Simulation summary

NaIrO3 (R-3c)
functional: DFT (r2SCAN)
E_form: -1.11 eV atom⁻¹

Ge2ICl7 (Cm)
functional: rev-vdW-DF2
E_form: -0.93 eV atom⁻¹

TbCoNiSi6 (Cmcm)
functional: DFT (r2SCAN)
E_form: -0.45 eV atom⁻¹

LiCaHg2 (Fm-3m)
functional: DFT (r2SCAN)
E_form: -0.45 eV atom⁻¹

Al12Mo (Im-3, no. 204)
functional: DFT (r2SCAN)
E_form: -0.11 eV atom⁻¹

Br5IIn2Pb2 (P1, no. 1)
functional: DFT (r2SCAN)
E_form: -0.87 eV atom⁻¹

CrO3 (Cmcm, no. 63)
functional: r2SCAN+rVV10
E_form: -1.63 eV atom⁻¹
experiment: CrO3 (Ama2): formation enthalpy = -578 kJ/mol (298 K)

NaBeBr3 (C2/c)
functional: r2SCAN+rVV10
E_form: -1.38 eV atom⁻¹